First-principles data

crystal  symmetry  functional  g(EF) [per eV per atom]
ordered Ba0.5Sr0.5Pt5  Pmmm, orthorhombic  r²SCAN  0.52
IrLaMgO6  P312, trigonal  r²SCAN  0.42
CrFe7  Fm-3m  r²SCAN  0.78
P4VW  Cm, monoclinic  r²SCAN  0.32
CGe2La6  P21/c, monoclinic  r²SCAN  0.50
DyRu2Zn20  Fd-3m, cubic  r²SCAN  0.30
Al2NbPd9  P4/mmm, tetragonal  r²SCAN  0.35
As3BiY4  P63/mmc, hexagonal  r²SCAN+rVV10  0.20
YPb2  Cmcm  r²SCAN  0.45
Mn2Rh3Si  Cmmm, orthorhombic  r²SCAN  0.23
BLi2Pt3  P4332, cubic  r²SCAN  0.30
AlGe2InSr  P3m1, trigonal  r²SCAN  0.068
PSb6Ti10  P-31m, trigonal  r²SCAN  0.59
La6P2RhS3  C2/m, monoclinic  r²SCAN+rVV10  0.43
TaMnFe4  F-43m  r²SCAN  0.44
Ca3Cu2Zn  P4/mmm  r²SCAN  0.80
NPdTe  P21/c, monoclinic  r²SCAN+rVV10  0.24
AuRhSe3Sn  Cmcm, orthorhombic  r²SCAN  0.37
CTe2Y3  Immm, orthorhombic  r²SCAN+rVV10  0.36
AgMgPd4  C2/m, monoclinic  r²SCAN  0.45
Ac3K4PaSe8  R-3m, rhombohedral  r²SCAN+rVV10  0.26
Ba2In3Pd2  C2/m, monoclinic  r²SCAN  0.53
AlCo2La2Mg3  Cm, monoclinic  r²SCAN  0.63
BaBi2Pd2  P21/m, monoclinic  r²SCAN+rVV10  0.48